- Pd2SeS3 [Pc], sheet, 1 layer: DFT (LDA) (remark: doubtful: it includes the strain energy of another functional's geometry) formation energy -0.32 eV per atom
- Pt3AuZn4 [P4/mmm], Fe substituting for Pt (site 2 of 2), 1 in 12: DFT (r2SCAN) lattice constant a 2.852 Å, lattice constant c 14.26 Å, mean distance from the doped site to its 12 nearest neighbours 2.710 Å, change in volume per atom -0.351 %